At the r2SCAN+U+rVV10 level, Cl6Cs2GaTi (space group Immm) shows a me* of 35.00 mₑ.

According to r2SCAN+U, sarcopside-type nickel orthophosphate has a me* of 7.60 mₑ.

At the r2SCAN+rVV10 level, AgPa2Rb2Se6 (space group C2/m) shows a me* of 8.10 mₑ.

At the DFT (r2SCAN) level, Ca3S2Se (space group P-3m1) shows a me* of 0.42 mₑ.

According to r2SCAN+rVV10, C12H12N2S2 (space group P21/c) has a me* of 3.10 mₑ.

According to r2SCAN+U+rVV10, Br8CrKSn2 (space group P-1) has a me* of 2.50 mₑ.

At the r2SCAN+rVV10 level, CdCu2GeSeTe3 (space group Cm) shows a me* of 0.21 mₑ.

According to DFT (r2SCAN), CrO4Pd (space group C2/c) has a me* of 4.50 mₑ.

At the r2SCAN+rVV10 level, AsCd4KP2 (space group R-3m) shows a me* of 0.06 mₑ.

At the DFT (r2SCAN) level, NaLiUS3 (space group P21/m) shows a me* of 7.50 mₑ.

According to r2SCAN+rVV10, AuPuRbS3 (space group Cmcm) has a me* of 6.10 mₑ.

According to DFT (r2SCAN), K2O3Zn2 (space group P21/c) has a me* of 0.30 mₑ.

At the DFT (r2SCAN) level, Br2Ca6HN3 (space group P-3m1) shows a me* of 1.30 mₑ.

According to r2SCAN+U, SrVF5 (space group C2/c) has a me* of 43.00 mₑ.

According to DFT (r2SCAN), LaSeF (space group P-6m2) has a me* of 0.42 mₑ.

According to r2SCAN+rVV10, Br9Ca2Cs3Tl (space group P-3m1) has a me* of 3.70 mₑ.

According to DFT (r2SCAN), RbBi(SO4)2 (space group R-3) has a me* of 2.00 mₑ.

According to DFT (r2SCAN), BiCaHNa2 (space group P4/mmm) has a me* of 0.46 mₑ.

According to r2SCAN+U+rVV10, Al2Br8Ti (space group Pnnm) has a me* of 25.00 mₑ.

According to DFT (r2SCAN), Ra2CdWO6 (space group Fm-3m) has a me* of 1.80 mₑ.

At the r2SCAN+rVV10 level, KBiHgBr6 (space group P312) shows a me* of 0.71 mₑ.

At the DFT (r2SCAN) level, Na4SnGe2S6 (space group C2) shows a me* of 0.73 mₑ.

According to DFT (r2SCAN), Ag2F8SrZn (space group P-1) has a me* of 11.00 mₑ.

At the r2SCAN+U level, Mo2(PO4)3 (space group P1) shows a me* of 5.10 mₑ.

At the DFT (r2SCAN) level, PbCdZnO4 (space group Imma) shows a me* of 0.19 mₑ.

According to r2SCAN+rVV10, Na3PuSc2Te6 (space group C2/m) has a me* of 11.00 mₑ.

According to DFT (r2SCAN), Ga2MoO6 (space group P42/mnm) has a me* of 0.74 mₑ.

According to r2SCAN+rVV10, CsOSe2U (space group P21/m) has a me* of 24.00 mₑ.

At the r2SCAN+rVV10 level, C24H26N4O14Zn (space group P-1) shows a me* of 20.00 mₑ.

At the r2SCAN+rVV10 level, Ag2Br5Na3 (space group I4/mmm) shows a me* of 0.30 mₑ.

According to r2SCAN+rVV10, Ga2Na2SeTe3 (space group C2) has a me* of 0.25 mₑ.

According to r2SCAN+rVV10, ClI3Np (space group Cmcm) has a me* of 14.00 mₑ.